[r2SCAN+rVV10] GeSe2 with an amorphous structure, reaction Ge-Se + NH3 → Ge-NH2 + H-Se of one molecule with one Ge-Se bond, one 2.4 Å bond taken as typical, in a 101° Ge–Se–Ge linkage with 4 Se on the attacked Ge and 2 Ge on the leaving-group Se, once the product has formed (remark: a learned potential made the glass): distance from the attacked Ge to the leaving Se = 3.97 Å, distance from the attacked Ge to the molecule's N = 1.85 Å, distance from the molecule's N to the transferred H = 3.54 Å, distance from the leaving Se to the transferred H = 1.49 Å